Computed values

PBE+D4 predicts that neutral antisite Ga on the Al sublattice (site 3 of 3) in gallium aluminum arsenide (GaAl<sub>5</sub>As<sub>6</sub>) in C2/m, no. 12 (36-atom cell, from the pure elements) (remark: doubtful: it includes the strain energy of another functional's geometry) has an E<sub>form</sub> of 0.53 eV.
r2SCAN gives a neutral Zn vacancy (site 2 of 5) in ordered ZnS<sub>0.4</sub>Te<sub>0.6</sub> in Cm, no. 8 (30-atom cell, from the pure elements) an E<sub>form</sub> of 2.16 eV.
PBEsol predicts that a neutral Ta vacancy in Ta<sub>2</sub>NbWAl<sub>12</sub> intermetallic in Pmmm, no. 47 (32-atom cell, from the pure elements) has an E<sub>form</sub> of 1.89 eV.
PET-OMat-S (machine-learned potential) gives neutral antisite Y on the Ta sublattice in M'-yttrium orthotantalate (24-atom cell, from the pure elements) an E<sub>form</sub> of 3.94 eV.
MS2 predicts that a neutral Ta-on-W antisite in Ta3WN4 in P-6m2 (32-atom cell, from the pure elements) (remark: doubtful: it includes the strain energy of another functional's geometry) has an E<sub>form</sub> of -2.72 eV.
MACE-MPA-0 (machine-learned potential) predicts that a neutral O interstitial in RuO2 in P42/mnm (24-atom cell, Ru-rich) has an E<sub>form</sub> of 4.09 eV.
PBEsol gives neutral antisite Nb on the Ta sublattice in ordered Ta<sub>0.5</sub>Nb<sub>0.5</sub>N in Amm2, no. 38 (under +3% of biaxial strain in the (11-20) plane, 32-atom cell, from the pure elements) (remark: doubtful: it includes the strain energy of another functional's geometry) an E<sub>form</sub> of -0.14 eV.
PET-OMat-S (machine-learned potential) gives a neutral Ni vacancy in MnP-type nickel monosilicide in Pnma, no. 62 (32-atom cell, Ni-rich) an E<sub>form</sub> of 1.92 eV.
PET-OMAD-S (machine-learned potential) predicts that a neutral Si vacancy (site 1 of 4) in HfTiSi4 in Amm2 (30-atom cell, from the pure elements) has an E<sub>form</sub> of 1.02 eV.
MACE-MPA-0+D3(BJ) (machine-learned potential) predicts that neutral antisite Cl on the Br sublattice in ordered Cs<sub>0.5</sub>Rb<sub>0.5</sub>Cl<sub>0.75</sub>Br<sub>0.25</sub> in Pmm2, no. 25 (under +0.8% of biaxial strain in the (100) plane ({110} on the underlying tetragonal axes), 32-atom cell, from the pure elements) has an E<sub>form</sub> of -0.27 eV.
WC gives neutral antisite Pb on the Ca sublattice in calcium lead telluride (CaPbTe<sub>2</sub>) in P4/mmm, no. 123 (32-atom cell, from the pure elements) (remark: doubtful: it includes the strain energy of another functional's geometry) an E<sub>form</sub> of 2.69 eV.
PBEsol gives a neutral N vacancy in zirconium molybdenum nitride (ZrMoN<sub>2</sub>) in P3m1, no. 156 (under -0.5% of biaxial strain in the (0001) plane (on the ordered crystal's own axes), 36-atom cell, from the pure elements) an E<sub>form</sub> of 1.13 eV.